Cs3SbH2 (P-1)
functional: r2SCAN
heat of formation: -0.37 eV/atom

Sc2Mo (P4/nmm)
functional: r2SCAN
heat of formation: 0.04 eV/atom

Co10RuB3 (Fm-3m)
functional: r2SCAN
heat of formation: -0.05 eV/atom

LiSrP (P63/mmc)
functional: r2SCAN
heat of formation: -1.16 eV/atom